| crystal | space group | case | functional | remark | initial-state contribution to the S 2p XPS binding-energy shift from the pristine crystal, averaged over 2 atoms 4.1 Å from the defect centre [eV] | Mo 3d binding energy shift relative to defect-free bulk in the initial-state approximation (single atom 4.7 Å from the defect centre) [eV] | S 2p binding energy shift relative to defect-free bulk in the initial-state approximation (single atom 5.2 Å from the defect centre) [eV] |
|---|---|---|---|---|---|---|---|
| 2H-MoS2 | P63/mmc | Re on Mo's site next to interstitial H, 2H polytype, at the measured lattice, charge 0 | DFT-r2SCAN | such values missed their lab check, which had only other elements | 0.11 | -0.01 | 0.01 |